Calculated properties

| Crystal | Case | Theory | Remark | Result |
|---|---|---|---|---|
| C2H4* → 2 CH2* on Co/Si-terminated CoSi(100) | - | optB88-vdW//rev-vdW-DF2 | the same calculation in rev-vdW-DF2 missed its lab check | activation barrier from the adsorbed reactant 1.11 eV; energy of the transition state relative to the gas-phase reactant -0.16 eV |
| the reaction Co(tmeda)* → Co* + tmeda* on Co(0001) | tmeda: tetramethylethylenediamine | r2SCAN+rVV10//rev-vdW-DF2 | the same calculation in rev-vdW-DF2 missed its lab check | activation barrier from the adsorbed reactant 1.62 eV |